Relaxed structures from a DFT study of these cases:
- an O vacancy with added H near the interface of orthorhombic Hf0.5Zr0.5O2(100) on amorphous SiO2
- an O vacancy near the interface of orthorhombic Hf0.5Zr0.5O2(100) on amorphous SiO2

They can include metastable forms and reference structures, such as a clean host or a free molecule. Learned potentials proposed many of the starting structures, and made any amorphous part.

A periodic cell (HHf25O173Si37Zr25, charge +2, net moment 1 μB), relaxed in r2SCAN:
261
Lattice="11.3069 0 0 0.0483 11.343 0 0 0 25.8547" pbc="T T T"
O 2.877 6.054 0.026
O 6.75 1.125 0.147
O 11.225 10.283 0.084
O 0.41 6.838 0.204
O 4.992 7.697 0.204
O 7.309 8.884 0.237
O 9.33 1.939 0.295
O 4.877 4.15 0.371
O 2.498 10.973 0.363
Zr 2.435 1.888 0.921
Zr 9.142 4.173 0.921
Hf 1.129 5.047 0.91
Hf 3.603 9.322 0.977
Zr 4.633 5.885 1.224
Zr 11.312 8.594 1.2
Zr 6.842 10.735 1.227
Hf 5.923 2.824 1.332
Hf 10.479 0.634 1.419
Hf 8.241 7.42 1.357
O 8.8 10.786 1.738
O 4.26 1.645 1.767
O 10.95 3.761 1.813
O 6.598 6.215 1.813
O 1.908 8.504 1.83
O 0.941 1.118 2.442
O 7.691 3.368 2.409
O 5.318 10.133 2.352
O 2.038 3.426 2.469
O 9.892 7.967 2.546
O 3.155 5.617 2.568
O 8.908 5.648 2.565
O 4.189 7.939 2.622
O 6.496 1.064 2.732
O 11.037 10.261 2.695
O 0.687 6.249 2.88
O 7.485 8.709 2.947
O 5.278 4.086 2.984
O 9.801 1.677 3.091
O 3.023 10.784 3.055
Zr 4.601 0.561 3.59
Zr 0.267 2.889 3.59
Zr 7.057 5.165 3.607
Zr 2.44 7.38 3.574
Zr 9.258 9.74 3.696
Hf 5.656 8.642 3.915
Hf 7.962 1.861 3.985
Hf 3.431 4.128 3.987
Hf 10.311 6.358 3.995
Hf 1.261 10.922 3.956
O 5.824 6.587 4.439
O 3.525 2.04 4.478
O 10.369 4.305 4.502
O 1.258 8.828 4.489
O 8.11 11.158 4.526
O 0.52 1.315 5.004
O 7.305 3.603 5.031
O 5.08 10.384 5.01
O 2.76 5.858 5.08
O 9.593 8.139 5.056
O 8.469 5.89 5.198
O 3.952 8.139 5.242
O 6.181 1.34 5.346
O 1.705 3.588 5.3
O 10.72 10.416 5.27
O 9.189 2.081 5.736
O 4.714 4.321 5.693
O 0.189 6.561 5.73
O 6.979 8.869 5.657
O 2.485 11.132 5.733
Zr 9.115 4.147 6.25
Zr 4.599 6.397 6.235
Zr 2.316 1.817 6.273
Zr 0.096 8.678 6.261
Zr 6.853 10.926 6.272
Hf 10.376 0.674 6.553
Hf 5.887 2.937 6.617
Hf 8.15 7.498 6.568
Hf 3.677 9.719 6.586
Hf 1.357 5.178 6.674
O 6.462 6.319 7.082
O 1.956 8.607 7.122
O 10.939 4.012 7.169
O 8.675 10.917 7.176
O 4.094 1.918 7.276
O 0.797 1.224 7.572
O 7.65 3.485 7.682
O 3.16 5.726 7.671
O 9.902 8.043 7.67
O 5.388 10.318 7.66
O 8.828 5.759 7.837
O 11.063 10.298 7.828
O 4.298 8.049 7.86
O 6.477 1.237 8.011
O 1.918 3.543 8.188
O 7.527 8.654 8.326
O 9.745 1.755 8.425
O 5.309 4.095 8.358
O 0.752 6.326 8.363
O 3.055 10.917 8.406
Zr 2.508 7.497 8.847
Zr 0.058 2.903 8.93
Zr 7 5.322 8.862
Zr 9.24 9.841 8.872
Zr 4.684 0.73 9.001
Hf 10.223 6.541 9.201
Hf 1.216 10.931 9.171
Hf 7.898 1.968 9.322
Hf 3.578 4.128 9.267
Hf 5.715 8.782 9.273
O 1.133 8.782 9.593
O 5.717 6.688 9.659
O 10.321 4.419 9.91
O 8.253 11.324 10.019
O 0.922 1.423 10.084
O 3.648 2.212 10.142
O 7.309 3.754 10.321
O 2.74 5.828 10.274
O 9.621 8.325 10.304
O 5.138 10.523 10.277
O 8.414 6.083 10.395
O 10.716 10.581 10.365
O 3.878 8.256 10.549
O 6.197 1.508 10.67
O 4.75 4.44 11.023
O 7.027 8.973 10.974
O 9.184 2.261 11.115
O 11.196 6.662 11.055
O 1.988 10.549 11.238
Zr 8.921 4.308 11.441
Zr 4.552 6.478 11.427
Zr 0.195 8.839 11.42
Hf 9.899 0.466 11.745
Zr 2.33 1.375 11.668
O 1.198 3.74 11.695
Zr 6.744 10.957 11.681
Hf 1.412 5.826 11.929
Hf 8.301 7.618 11.88
Hf 5.614 2.944 12.059
O 6.451 6.518 12.142
O 1.829 7.978 12.27
Hf 3.386 9.469 12.382
O 0.167 1.485 12.574
O 8.425 11.117 12.697
Si 0.424 3.015 12.948
O 3.262 5.722 12.959
O 8.674 5.75 13.016
O 10.045 8.104 12.991
O 10.997 10.327 13.024
O 3.404 0.259 13.061
O 3.73 2.848 13.127
O 5.367 10.164 13.125
O 5.888 1.216 13.174
O 7.063 3.848 13.178
O 10.281 3.775 13.184
O 4.635 7.788 13.168
Si 6.133 7.34 13.575
O 7.389 8.307 13.606
Si 4.842 0.192 13.878
H 10.314 4.465 13.87
O 0.987 5.688 13.884
Si 7.592 5.115 14.102
Si 10.362 9.268 14.065
O 1.273 3.037 14.281
O 2.835 9.493 14.326
Si 2.522 5.761 14.433
Si 2.875 3.06 14.521
O 6.363 6.083 14.607
O 0.37 8.861 15.121
O 3.145 4.503 15.216
O 9.251 9.591 15.184
O 8.476 4.803 15.426
O 2.65 7.053 15.377
Si 2.124 8.552 15.35
O 4.904 0.28 15.503
O 3.007 1.891 15.597
O 9.294 7.193 16.227
O 0.636 11.256 16.308
Si 4.288 1.475 16.459
O 5.245 2.795 16.491
Si 9.285 5.608 16.601
Si 9.049 8.759 16.588
O 10.732 4.883 16.742
Si 0.434 9.705 16.685
O 9.784 1.28 16.788
O 1.896 9.04 16.899
Si 0.042 1.14 17.225
O 0.707 2.618 17.173
O 7.647 2.785 17.324
O 7.66 9.067 17.361
O 10.387 9.274 17.439
Si 6.181 3.324 17.707
Si 8.879 1.985 17.943
Si 11.164 3.815 17.911
O 3.847 1.135 17.982
O 6.196 4.922 17.982
O 8.694 5.478 18.079
O 9.893 3.066 18.62
O 0.201 0.616 18.736
O 8.352 0.815 18.902
Si 7.33 5.661 18.91
Si 6.979 8.802 18.859
O 5.677 2.613 19.062
O 0.686 4.537 19.062
O 7.157 7.233 19.103
O 5.405 9.047 19.223
Si 4.369 1.736 19.425
O 1.354 7.027 19.551
O 0.924 9.642 19.634
O 7.785 9.758 19.867
Si 0.227 11.039 20.049
Si 1.186 5.545 20.201
Si 8.519 11.158 20.162
O 4.85 0.5 20.31
O 3.341 2.606 20.346
O 7.466 4.972 20.351
Si 1.558 8.381 20.421
O 10.032 10.784 20.52
O 3.129 8.691 20.587
Si 4.73 8.768 20.7
O 2.616 5.07 20.753
O 5.061 4.367 21.142
O 0.958 0.45 21.213
Si 3.545 3.908 21.341
O 5.324 7.409 21.348
O 7.842 0.599 21.394
O 0.205 5.664 21.493
Si 6.579 4.53 21.629
O 0.763 8.181 21.835
O 5.112 9.879 21.826
Si 4.722 0.105 21.878
O 7.178 3.125 22.13
O 3.252 0.376 22.412
Si 7.211 1.562 22.489
Si 1.689 0.642 22.614
Si 0.397 6.802 22.651
O 5.728 0.991 22.782
O 6.559 5.658 22.799
O 3.315 3.722 22.947
Si 5.577 6.951 22.884
O 1.396 2.126 23.186
O 1.662 6.498 23.6
O 4.183 6.67 23.635
O 10.4 6.805 23.605
O 1.222 10.899 23.707
O 8.161 1.444 23.797
O 6.312 8.128 23.751
Si 2.517 2.898 24.102
Si 2.867 7.023 24.547
O 3.35 1.813 24.951
O 2.76 8.546 25.086
Si 10.223 6.487 25.202
Si 5.95 8.689 25.204
Si 7.959 1.958 25.285
Si 1.162 11.112 25.284
O 1.876 3.635 25.465
O 10.716 4.851 25.496
O 5.275 10.127 25.55
O 7.458 3.459 25.629
O 0.608 1.245 25.779
O 8.665 5.938 25.774
O 9.72 8.012 25.839

A periodic cell (HHf25O173Si37Zr25, charge +3), relaxed in r2SCAN:
261
Lattice="11.3069 0 0 0.0483 11.343 0 0 0 25.8547" pbc="T T T"
O 2.87 6.054 0.031
O 6.745 1.125 0.142
O 11.217 10.293 0.074
O 0.399 6.832 0.203
O 4.987 7.698 0.199
O 7.303 8.88 0.238
O 9.323 1.937 0.291
O 4.868 4.144 0.384
O 2.492 10.972 0.356
Zr 2.441 1.888 0.909
Zr 9.139 4.168 0.91
Hf 1.118 5.037 0.885
Hf 3.597 9.318 0.96
Zr 4.63 5.889 1.215
Zr 11.311 8.6 1.179
Zr 6.84 10.735 1.215
Hf 5.926 2.819 1.331
Hf 8.243 7.418 1.35
Hf 10.479 0.636 1.409
O 8.8 10.781 1.737
O 4.261 1.64 1.77
O 10.949 3.756 1.808
O 6.595 6.212 1.815
O 1.902 8.502 1.831
O 0.941 1.119 2.441
O 7.696 3.368 2.411
O 5.325 10.135 2.354
O 2.044 3.428 2.475
O 9.9 7.965 2.536
O 3.183 5.618 2.591
O 8.911 5.646 2.562
O 4.189 7.945 2.617
O 6.503 1.063 2.73
O 11.042 10.259 2.686
O 0.698 6.236 2.886
O 5.287 4.063 3.004
O 7.49 8.697 2.953
O 9.804 1.673 3.092
O 3.025 10.784 3.058
Zr 4.606 0.559 3.58
Zr 0.272 2.887 3.579
Zr 7.056 5.162 3.597
Zr 2.44 7.376 3.562
Zr 9.261 9.736 3.679
Hf 5.656 8.64 3.905
Hf 1.261 10.92 3.944
Hf 7.966 1.861 3.975
Hf 3.436 4.124 3.991
Hf 10.315 6.354 3.981
O 5.822 6.583 4.447
O 3.529 2.033 4.494
O 10.372 4.302 4.505
O 1.263 8.825 4.494
O 8.112 11.155 4.523
O 0.527 1.315 5.007
O 7.312 3.603 5.038
O 9.597 8.135 5.05
O 5.082 10.381 5.01
O 2.761 5.858 5.1
O 8.469 5.89 5.194
O 3.954 8.137 5.241
O 6.176 1.342 5.346
O 1.714 3.584 5.319
O 10.72 10.413 5.261
O 9.191 2.08 5.736
O 4.719 4.321 5.707
O 0.188 6.555 5.734
O 6.977 8.865 5.661
O 2.483 11.126 5.734
Zr 9.122 4.148 6.235
Zr 4.604 6.398 6.226
Zr 0.099 8.673 6.246
Zr 6.863 10.922 6.249
Zr 2.327 1.806 6.264
Hf 10.381 0.671 6.535
Hf 5.9 2.942 6.611
Hf 8.155 7.495 6.555
Hf 3.679 9.714 6.576
Hf 1.362 5.182 6.673
O 6.463 6.314 7.093
O 1.956 8.609 7.134
O 10.945 4.017 7.177
O 8.679 10.911 7.17
O 4.096 1.942 7.311
O 0.798 1.221 7.581
O 7.661 3.486 7.697
O 3.178 5.706 7.699
O 9.9 8.045 7.666
O 5.391 10.325 7.664
O 8.83 5.759 7.828
O 11.064 10.293 7.822
O 4.299 8.052 7.868
O 6.505 1.229 7.996
O 1.909 3.539 8.226
O 7.529 8.658 8.331
O 9.751 1.743 8.411
O 5.32 4.072 8.384
O 0.76 6.351 8.366
O 3.066 10.942 8.39
Zr 0.035 2.912 8.927
Zr 7.006 5.321 8.857
Zr 2.51 7.51 8.855
Zr 9.239 9.846 8.857
Zr 4.731 0.705 8.96
Hf 1.219 10.963 9.128
Hf 3.568 4.144 9.246
Hf 10.219 6.54 9.183
Hf 7.917 1.969 9.314
Hf 5.721 8.778 9.275
O 1.188 8.843 9.63
O 5.717 6.682 9.666
O 10.315 4.442 9.891
O 8.281 11.33 10.026
O 0.947 1.449 10.099
O 3.616 2.109 10.245
O 2.728 5.829 10.288
O 9.618 8.33 10.295
O 5.157 10.533 10.276
O 7.314 3.747 10.353
O 8.413 6.084 10.387
O 10.753 10.593 10.376
O 3.889 8.262 10.565
O 6.223 1.507 10.655
O 4.712 4.418 11.017
O 11.201 6.679 11.046
O 7.037 8.986 10.98
O 9.27 2.274 11.075
O 2.164 10.736 11.164
Zr 8.936 4.311 11.438
Zr 4.552 6.478 11.424
Zr 0.153 8.822 11.403
Zr 2.32 1.37 11.686
Zr 6.764 10.959 11.683
Hf 9.942 0.486 11.753
O 1.054 3.799 11.789
Hf 8.301 7.614 11.879
Hf 5.62 2.942 12.021
Hf 1.406 5.855 11.963
O 6.445 6.523 12.15
O 1.816 8.047 12.267
Hf 3.421 9.476 12.412
O 0.283 1.494 12.6
O 8.444 11.19 12.695
Si 0.331 3.047 13.043
O 3.269 5.748 12.964
O 8.669 5.749 12.992
O 10.043 8.107 12.99
O 11.017 10.319 13.011
O 3.386 0.258 13.097
O 3.574 2.817 13.076
O 5.38 10.194 13.136
O 5.846 1.257 13.171
O 7.034 3.86 13.172
O 4.643 7.812 13.166
O 10.123 3.615 13.301
Si 6.138 7.356 13.58
O 7.393 8.324 13.595
Si 4.837 0.213 13.898
O 1.007 5.735 13.913
Si 7.585 5.124 14.085
Si 10.39 9.261 14.071
H 9.944 4.06 14.154
O 1.217 3.06 14.348
O 2.857 9.494 14.341
Si 2.545 5.78 14.45
Si 2.828 3.062 14.534
O 6.38 6.104 14.617
O 0.394 8.857 15.122
O 3.161 4.5 15.202
O 9.27 9.59 15.175
O 8.525 4.784 15.371
O 2.701 7.065 15.398
Si 2.145 8.555 15.372
O 4.911 0.293 15.517
O 3.002 1.885 15.589
O 9.297 7.186 16.196
O 0.629 11.252 16.304
Si 4.28 1.486 16.469
O 5.231 2.808 16.492
Si 9.299 5.604 16.581
Si 9.052 8.751 16.578
O 10.738 4.869 16.729
Si 0.439 9.704 16.7
O 9.784 1.296 16.77
O 1.905 9.046 16.913
Si 0.036 1.139 17.224
O 0.713 2.611 17.181
O 7.64 2.788 17.312
O 7.663 9.057 17.344
O 10.39 9.255 17.434
Si 6.175 3.326 17.709
Si 8.875 1.988 17.933
Si 11.166 3.81 17.913
O 3.83 1.144 17.985
O 6.189 4.924 17.979
O 8.681 5.47 18.044
O 9.888 3.069 18.613
O 0.181 0.604 18.729
Si 6.983 8.799 18.849
O 8.359 0.811 18.886
Si 7.331 5.66 18.9
O 5.676 2.607 19.06
O 0.686 4.54 19.057
O 7.172 7.232 19.097
O 5.409 9.039 19.212
Si 4.364 1.737 19.429
O 1.355 7.027 19.546
O 0.912 9.637 19.628
O 7.789 9.76 19.85
Si 0.22 11.034 20.049
Si 1.188 5.547 20.198
Si 8.518 11.161 20.153
O 4.841 0.495 20.304
O 3.34 2.608 20.35
O 7.474 4.968 20.338
Si 1.559 8.381 20.416
O 10.027 10.789 20.53
O 3.129 8.702 20.573
Si 4.73 8.768 20.689
O 2.616 5.073 20.752
O 5.065 4.373 21.129
O 0.967 0.45 21.199
Si 3.55 3.914 21.337
O 5.313 7.404 21.34
O 7.832 0.606 21.377
O 0.203 5.663 21.487
Si 6.583 4.532 21.619
O 0.773 8.179 21.834
O 5.12 9.874 21.817
Si 4.723 0.098 21.873
O 7.176 3.128 22.127
O 3.255 0.362 22.416
Si 7.206 1.564 22.478
Si 1.693 0.638 22.603
Si 0.397 6.8 22.644
O 5.725 0.991 22.776
O 6.559 5.66 22.79
O 3.326 3.727 22.945
Si 5.573 6.949 22.875
O 1.406 2.123 23.178
O 1.655 6.489 23.604
O 4.182 6.668 23.637
O 10.397 6.805 23.598
O 6.309 8.126 23.745
O 1.215 10.902 23.698
O 8.157 1.444 23.789
Si 2.525 2.897 24.09
Si 2.863 7.016 24.542
O 3.357 1.815 24.949
O 2.748 8.54 25.087
Si 10.216 6.486 25.191
Si 5.947 8.687 25.195
Si 7.954 1.957 25.274
Si 1.157 11.118 25.273
O 1.877 3.633 25.455
O 10.71 4.845 25.485
O 5.271 10.125 25.547
O 7.453 3.457 25.629
O 0.609 1.251 25.777
O 8.662 5.936 25.771
O 9.714 8.013 25.829

A periodic cell (HHf25O173Si37Zr25, charge +1), relaxed in r2SCAN:
261
Lattice="11.3069 0 0 0.0483 11.343 0 0 0 25.8547" pbc="T T T"
O 11.196 10.245 0.016
O 6.746 1.032 0.111
O 2.867 5.986 0.103
O 9.312 1.83 0.241
O 4.935 7.643 0.223
O 0.352 6.747 0.275
O 7.261 8.815 0.267
O 4.885 4.088 0.388
O 2.452 10.905 0.365
Zr 2.428 1.813 0.94
Zr 9.117 4.075 0.919
Hf 1.096 4.949 0.933
Hf 3.551 9.28 1.06
Zr 11.296 8.569 1.158
Hf 5.922 2.74 1.326
Zr 4.633 5.819 1.259
Zr 6.835 10.681 1.261
Hf 10.468 0.576 1.418
Hf 8.233 7.357 1.382
O 8.801 10.701 1.733
O 4.262 1.558 1.768
O 10.92 3.653 1.815
O 6.585 6.163 1.842
O 1.859 8.409 1.875
O 7.688 3.287 2.405
O 2.03 3.372 2.447
O 5.334 10.054 2.41
O 0.935 1.054 2.456
O 9.918 7.89 2.537
O 3.198 5.549 2.632
O 8.892 5.573 2.579
O 6.494 0.995 2.726
O 4.161 7.887 2.662
O 11.042 10.197 2.676
O 0.697 6.092 2.926
O 5.289 3.984 3
O 7.495 8.615 2.981
O 3.014 10.69 3.024
O 9.785 1.588 3.096
Zr 4.604 0.477 3.61
Zr 0.263 2.817 3.606
Zr 7.052 5.08 3.632
Zr 2.42 7.293 3.61
Zr 9.269 9.658 3.706
Hf 7.953 1.781 4.007
Hf 3.432 4.044 4.004
Hf 10.302 6.264 4.004
Hf 5.654 8.556 3.957
Hf 1.256 10.849 3.974
O 3.491 1.95 4.458
O 10.332 4.204 4.518
O 5.821 6.492 4.472
O 1.249 8.759 4.503
O 8.091 11.066 4.521
O 0.505 1.247 5.035
O 5.065 10.304 5.034
O 7.299 3.521 5.056
O 2.758 5.776 5.117
O 9.576 8.053 5.052
O 1.679 3.521 5.245
O 8.468 5.794 5.231
O 6.178 1.264 5.332
O 3.947 8.047 5.275
O 10.712 10.347 5.272
O 4.686 4.216 5.722
O 0.185 6.482 5.723
O 6.963 8.776 5.688
O 2.47 11.045 5.725
O 9.166 1.979 5.762
Zr 2.307 1.764 6.285
Zr 9.105 4.048 6.295
Zr 4.579 6.308 6.279
Zr 0.074 8.593 6.268
Zr 6.851 10.856 6.285
Hf 10.365 0.592 6.604
Hf 8.126 7.391 6.593
Hf 3.651 9.642 6.616
Hf 5.863 2.844 6.659
Hf 1.363 5.098 6.659
O 6.433 6.199 7.13
O 1.925 8.515 7.146
O 4.134 1.717 7.199
O 10.941 3.948 7.188
O 8.68 10.796 7.178
O 0.817 1.098 7.619
O 7.62 3.41 7.738
O 3.144 5.62 7.706
O 9.888 7.923 7.656
O 5.401 10.204 7.67
O 11.04 10.182 7.838
O 8.79 5.654 7.877
O 4.276 7.949 7.89
O 6.524 1.133 7.991
O 1.979 3.361 7.966
O 9.754 1.73 8.438
O 5.244 3.924 8.443
O 0.747 6.236 8.369
O 7.509 8.525 8.351
O 3.056 10.786 8.392
Zr 6.946 5.198 8.931
Zr 2.499 7.397 8.887
Zr 9.209 9.713 8.895
Zr 4.736 0.612 8.975
Zr 0.157 2.844 8.955
Hf 10.208 6.397 9.205
Hf 1.207 10.807 9.152
Hf 3.435 4.001 9.339
Hf 5.698 8.681 9.301
Hf 7.916 1.909 9.364
O 5.677 6.578 9.718
O 1.218 8.745 9.683
O 10.358 4.34 9.904
O 3.504 1.94 10
O 8.268 11.261 9.97
O 0.601 1.18 10.156
O 2.696 5.771 10.286
O 9.62 8.124 10.261
O 5.153 10.435 10.275
O 8.416 5.954 10.441
O 10.702 10.361 10.373
O 7.302 3.692 10.461
O 3.876 8.167 10.592
O 6.178 1.444 10.655
O 1.585 3.5 10.674
O 7.026 8.936 10.961
O 4.638 4.275 11.074
O 11.318 6.499 11.104
O 9.176 2.205 11.165
O 2.272 10.827 11.161
Zr 4.447 6.367 11.47
Zr 0.138 8.662 11.46
Zr 2.168 1.529 11.557
Zr 9.058 4.26 11.551
Hf 10.027 0.424 11.673
Zr 6.748 10.955 11.698
Hf 1.218 5.144 11.826
Hf 8.232 7.551 11.855
Hf 5.92 3.048 12.139
O 6.379 6.366 12.185
Hf 3.35 9.49 12.325
O 1.805 8.244 12.372
O 8.489 11.109 12.587
O 0.28 1.492 12.692
O 10.84 3.97 12.739
O 2.865 5.847 12.861
O 9.898 8.178 12.924
O 11 10.338 12.943
O 3.486 1.077 13.009
O 8.792 5.821 13.043
O 5.138 10.403 13.11
O 6.093 1.277 13.172
O 7.474 3.808 13.278
O 4.586 7.685 13.252
O 1.864 3.369 13.382
O 7.273 8.291 13.548
Si 0.271 2.81 13.642
O 4.561 3.527 13.599
Si 6.104 7.225 13.605
Si 4.792 0.521 13.816
O 0.764 5.963 13.984
Si 10.317 9.329 14.017
Si 7.824 5.158 14.193
H 0.064 6.582 14.23
O 2.675 9.938 14.18
Si 3.2 3.588 14.421
Si 2.355 6.244 14.398
O 6.495 6.02 14.657
O 0.277 8.718 14.831
O 9.171 9.69 15.089
O 2.942 4.987 15.214
Si 1.836 9.051 15.216
O 2.525 7.562 15.272
O 4.769 0.685 15.442
O 2.93 2.425 15.505
O 8.724 5.02 15.53
Si 11.155 1.982 15.85
O 0.295 0.42 15.889
O 9.572 1.979 16.237
Si 4.153 1.869 16.402
O 9.45 7.448 16.42
O 5.145 3.16 16.577
Si 9.145 9.045 16.593
O 1.695 9.722 16.699
Si 9.405 5.868 16.754
O 0.655 2.89 16.93
O 10.875 5.23 17
Si 0.442 10.675 17.117
O 10.371 9.814 17.346
O 7.568 3.093 17.409
O 7.711 9.225 17.361
Si 8.891 2.255 17.694
Si 6.103 3.584 17.819
O 3.679 1.448 17.896
Si 11.244 3.943 17.941
O 6.147 5.166 18.204
O 8.684 5.612 18.154
O 0.616 0.202 18.469
O 8.528 0.891 18.471
O 9.951 3.152 18.535
Si 7.057 8.985 18.858
Si 7.375 5.87 19.044
O 5.611 2.721 19.092
O 0.856 4.374 19.175
O 5.45 9.068 19.176
O 7.364 7.458 19.258
Si 4.271 1.856 19.372
O 1.364 6.926 19.626
O 7.758 10.091 19.804
Si 8.551 0.122 19.899
O 0.723 9.44 19.862
Si 0.339 10.991 19.966
O 4.679 0.503 20.123
Si 1.248 5.455 20.295
O 10.097 11.121 20.323
O 3.336 2.678 20.424
O 7.515 5.157 20.477
Si 1.576 8.265 20.518
O 3.129 8.716 20.506
Si 4.735 8.793 20.63
O 2.69 5.126 20.916
O 7.973 1.087 21.043
O 1.098 0.436 21.102
O 5.132 4.382 21.225
O 5.275 7.441 21.344
Si 3.616 3.935 21.448
O 0.218 5.527 21.554
Si 4.734 0.157 21.709
Si 6.626 4.66 21.733
O 5.15 9.938 21.703
O 0.934 7.996 21.991
Si 7.292 1.707 22.348
O 7.28 3.31 22.297
O 3.328 0.395 22.414
O 5.809 1.084 22.478
Si 1.751 0.64 22.554
Si 0.426 6.632 22.741
O 6.523 5.784 22.894
Si 5.493 7.035 22.902
O 3.404 3.7 23.044
O 1.447 2.122 23.136
O 4.097 6.71 23.631
O 10.388 6.705 23.634
O 8.127 1.369 23.708
O 1.249 10.913 23.654
O 1.618 6.273 23.759
O 6.19 8.237 23.755
Si 2.542 2.847 24.127
Si 2.815 6.954 24.625
O 3.343 1.732 24.966
Si 7.943 1.862 25.22
Si 10.195 6.404 25.234
O 2.648 8.473 25.16
Si 1.148 11.079 25.243
Si 5.881 8.67 25.26
O 1.879 3.565 25.482
O 10.694 4.759 25.504
O 7.452 3.363 25.601
O 5.209 10.094 25.643
O 0.601 1.203 25.774
O 8.647 5.859 25.804
O 9.686 7.948 25.829
